Calculated properties

| Compound | Space group | Case | Method | Volume [Å³/atom] |
|---|---|---|---|---|
| cubic plutonium dodecaboride (PuB₁₂) | Fm-3m | +3% [001] uniaxial strain | PBEsol | 8 |
| Rh3NiGa2 | P-3m1 | - | PBEsol | 13 |
| tetragonal CuPS₃ | P4₂/mnm | under 1 GPa pressure | PBEsol | 20 |
| BaSr2Hg4 | Immm | - | PBEsol | 32 |